Q: What does DFT-r2SCAN give for La₂Au (Pnma, No. 62)?
A: The surface energy γ of the lowest-energy face in its most stable termination is 0.82 J/m² and the work function Φ for the most stable facet and termination is 2.58 eV.

Task: estimate the DFT-r2SCAN result for Y₄GaS₃ (I4/mmm, No. 139).
Answer: surface energy γ of the lowest-energy face in its most stable termination 0.76 J/m² and work function Φ for the most stable facet and termination 3.04 eV